Crystal, Case, Theory, Remark, Charge state with the lowest formation energy at every Fermi level in the Si0.25Ge0.75 gap [e]
interstitial H near the interface of SiO2 on relaxed Si0.25Ge0.75(001), "1.8 Å into the Si0.25Ge0.75 from interface 2, bonded to 1 Ge + 1 Si at charge +1, bonded to 1 Si at charge -1", TASK, one site in one model; shallow levels aren't counted, -1